Calculated properties

- B2 RuTi, biaxial ε<sub>∥</sub> = +2%, (110) plane: DFT (PBE) (remark: without LO-TO splitting) top zone-centre optical mode 214 cm^-1
- Al<sub>2</sub>AsGaP<sub>2</sub> (space group I-4m2, No. 119): BLYP+D3 average volume per atom 22.2 Å3/atom